DFT results

NbAg3Zn2 (P4/mmm) by BEEF-vdW -> formation energy 0.1 eV/atom
YAsSb (P4/nmm, tetragonal) by HSE06 hybrid DFT (remark: doubtful: it includes the strain energy of another functional's geometry) -> formation energy -0.9 eV/atom
PtMo₂Se₄Te₂ (P3m1, trigonal) by TM (remark: doubtful: it includes the strain energy of another functional's geometry) -> formation energy -0.3 eV/atom
Nb3Pt2 (I4/mmm) by r2SCAN+SOC -> formation energy -0.5 eV/atom